DFT (r2SCAN) gives an O atom (bonded to 2 In and 1 Ga; 2.64 Å from the defect) at an O vacancy holding two H (charge +2; as one H on metal and a hydroxyl; the missing O was bonded to 3 In and 1 Ga; nearest metals Ga at 2.0 Å, In at 2.1 Å, In at 2.2 Å, In at 2.4 Å and In at 3.6 Å) in a-InGaO (In:Ga = 3:1) (remark: not checked against measurements; a learned potential made the glass; without the cell's charged background, about 0.2 eV higher per unit of positive charge; with the core hole its sign may differ) a ΔE_B(O 1s, initial state) with respect to the pristine-film O average of -0.11 eV and an initial-state oxygen 1s core-electron binding energy minus that of the same atom without the defect of 0.34 eV.

DFT (r2SCAN) gives Ar trapped at a vacancy of N in TaN (P-6m2) (Ar next to 6 Ta and 8 N) (remark: not checked against measurements; the small cell strains the interstitial, raising its energy; a lower, broken-up form of the interstitial isn't counted) an interstitial Ar–vacancy binding energy without zero-point correction (positive = attractive) of 7.74 eV and a ZPE-corrected binding energy of interstitial argon to the vacancy (positive for attraction) of 7.74 eV.

PBEsol on HSE06 geometries predicts that Zr on Al's site next to Zr on Al's site in wurtzite AlN (P63mc) (charge +1, spin 1/2, about Cs symmetry, nucleus: N with 2 Al at 1.85 to 1.87 Å and 2 Zr at 2.06 to 2.07 Å, 2.06 Å from the atom with the most spin) has a ¹⁴N Fermi contact hyperfine constant of -1.43 MHz, a dipolar hyperfine coupling T of ¹⁴N (A∥ = A_iso + 2T) of 2.32 MHz, a quadrupolar coupling constant C_Q for nitrogen-14 of 0.83 MHz and a Voronoi spin population of the atom of 0.072 electrons.

DD-PBE0 on HSE06 geometries gives La at the Hf position adjacent to Zr at the Hf position in m-HfO₂ (charge 0, spin 1/2, about C1 symmetry, nucleus: Hf with 7 O at 2.02 to 2.46 Å, 2.04 Å from the atom with the most spin) (remark: the isotropic part lacks core polarization) an isotropic component of the ¹⁷⁷Hf hyperfine tensor of -21.7 MHz and an axial part (A∥ − A_iso)/2 of the ¹⁷⁷Hf hyperfine tensor of -0.93 MHz.

PBEsol ΔSCF on r2SCAN+rVV10 geometries predicts that a Cl atom (bonded to Zr, and to 3 W of the surface) of intact adsorbed ZrCl4 on clean W(110) (coverage = 0.88/nm2) (remark: its lab check passed, but had no case like this; partly dissociated, with a bond stretched by over 18%) has a Cl 2p3/2 BE (vs. E_F, one-point calibration to experiment) of 199.72 eV.

DFT-PBEsol gives the band of the rock of SiH3 bonded to N (mixed with the bend of NH bonded to two Si; one mode per cell) at the reacting site after the step N-H* + SiH3(NiPr2) → N-SiH3* + HNiPr2 on β-Si₃N₄(0001) with NH₂ and NH coverages of 6.0 and 6.0 nm⁻² (supercell cross-section 1.5 nm²) (remark: such values missed their lab check in r2SCAN+rVV10; the product may have lower forms) a harmonic vibrational frequency of 711 cm^-1.

r2SCAN+rVV10//rev-vdW-DF2 gives Co(CO)₃(NO) on the Al/Co-terminated (110) surface of CoAl at an initial H coverage of 4.4 atoms nm⁻² (cell cross-section 0.91 nm^2) (remark: the same calculation in rev-vdW-DF2 missed its lab check on clean surfaces; the slab's lower magnetic state isn't used) an adsorption energy, with more negative values meaning stronger binding of -3.42 eV.

r2SCAN with semicore states predicts that an In atom (bonded to 5 O at 2.07 to 2.28 Å) in a-InZnO (In:Zn = 2:1) (pristine, quenched model 6) (remark: such values missed their lab check, which had only other elements; a learned potential made the glass) has a ¹¹⁵In NQCC (C_Q) of -245 MHz.

harmonic transition-state theory on optB88-vdW//rev-vdW-DF2 gives the reaction Si3H8* + F* → SiH3SiH2SiH2* + HF* on Si-terminated PtSi(011) (axes b < a < c) precovered with 5.1 F per nm² (cell cross-section 1.58 nm^2) (remark: the same calculation in rev-vdW-DF2 missed its lab check on clean surfaces' barriers) a 300 °C reverse rate constant per site at unit coverages, log10(k/s⁻¹) of 0.4.

DFT (r2SCAN) gives an O atom (bonded to 1 In, 1 Ga and 2 Zn; 2.90 Å from the defect) at an O vacancy holding one H (charge +1; as H on metal; the missing O was bonded to 1 In, 1 Ga and 1 Zn; nearest metals Ga at 1.9 Å, Zn at 1.9 Å, In at 2.2 Å, Ga at 3.5 Å and Ga at 3.5 Å) in amorphous InGaZnO₄ generated with a cooling rate of 3 K/ps (remark: such values missed their lab check; a learned potential made the glass) a NQCC C_Q for ¹⁷O of -1.26 MHz and a quadrupolar asymmetry parameter η_Q of 0.79.

DFT (r2SCAN) gives an O atom (bonded to 3 Ga; 3.73 Å from the defect) at interstitial H (charge -1; as a hydroxyl; nearest metals Ga at 2.5 Å, Ga at 2.5 Å, Ga at 2.7 Å, Ga at 2.9 Å and Ga at 3.1 Å) in Ga₂O₃ in the amorphous phase (remark: such values missed their lab check; a learned potential made the glass; metals trap two of the electrons; the sign means little, as η is near 1) a NQCC C_Q for ¹⁷O of 4.66 MHz and a quadrupolar asymmetry parameter η_Q of 0.93.

DFT (r2SCAN) gives Ag at the Zn position adjacent to Al at the Zn position in cubic ZnS (charge state 0) (remark: such values missed their lab check, which had only other elements) an initial-state chemical shift of the Zn 2p binding energy with respect to the defect-free host, averaged over 2 atoms located 5.0 Å from the center of the defect of 0.18 eV, an initial-state chemical shift of the Zn 2p binding energy with respect to the defect-free host, averaged over 2 atoms located 5.1 Å from the center of the defect of -0.20 eV and an initial-state chemical shift of the zinc 2p binding energy for one atom 5.7 Å from the centre of the defect, referenced to the perfect lattice of -0.22 eV.